With PBEsol, we obtain for Ge3Hf8Ni in P422 an enthalpy of mixing ΔH_mix from the I4/mcm end members Hf2Ge and Hf2Ni of 35.78 meV atom⁻¹.